DFT results

r2SCAN meta-GGA run on NbB12 in Fm-3m, (110)-oriented surface finished: work function = 4.37 eV
DFT (PBEsol) run on Ti2W3Mo5Re4 in P4/mmm, (112) surface finished: work function = 4.45 eV
r2SCAN meta-GGA run on Fe3Ni in P4/mmm, (102)-oriented surface finished: work function = 4.79 eV
r2SCAN+rVV10 run on YTh2Sn2S3 in I4/mmm, (103)-oriented surface finished: work function = 4.31 eV